Calculated properties

With Stillinger-Weber (force field), we obtain for ordered CdS0.625Te0.375 [#156] a bulk elastic modulus of 52 GPa.

Calculations on HgZnSeTe [P3m1] with HSE (remark: doubtful: the gap is so narrow that the bands may be inverted) yield a harmonic average of the effective mass of holes over crystal directions of 0.109 m_e.

Calculations on Ta4C [#141] with HSE03+SOC yield a DOS within ~0.2 eV of EF of 0.383 states/eV per atom.

With r²SCAN, we obtain for CdSc4Zr [P4/mmm] a DOS within ~0.4 eV of EF of 1.313 states/eV per atom and a highest zone-center phonon frequency of the computed cell of 219.7 cm-1.